According to rSCAN, Fr3KBr4 (Cmmm) (-3% uniaxial strain along [010]) has a computed smallest valence-to-conduction band gap at the same k-point of 4.272 eV.

At the r²SCAN level, trigonal TaCrFe4 (P-3m1) (using the TaMoFe4 cell parameters) shows a computed electronic band gap of 0.00 eV.

At the rVV10 level, C4H6S2 (Fdd2) (remark: doubtful) shows a hole effective mass mh* harmonically averaged over directions of 4.704 m₀.

According to HSE06, CuMn2O4 (Fd-3m) (spins parallel) has a net magnetic moment μ of 0.71 μ_B/atom.